formula  system  functional  remark  result
H/In2O3(111) (bixbyite, 2.3 atoms nm⁻² adsorbed on the clean surface)  A = 1.78 nm² per surface cell  r²SCAN+rVV10  electrons probably enter the slab's conduction band, so it's sensitive to the cell and method; from a provisional projection  back-bond strength as mean ICOHP before modification, O–In bonds that stay intact at surface O bonding to 1 added H -4.16 eV; post-modification mean ICOHP of surviving back bonds to In at surface O bonded to 1 added H -2.56 eV
initially bare InP(110), after adsorbing 8.2 Cl per nm²  1.47 nm² cell  r²SCAN+rVV10  a rebuilt layer, which a real surface needn't reach; from a provisional projection  back-bond strength as mean ICOHP before modification, P–In bonds that stay intact at surface P bonding to 1 added Cl -5.07 eV; post-modification mean ICOHP of surviving back bonds to In at surface P bonded to 1 added Cl -3.60 eV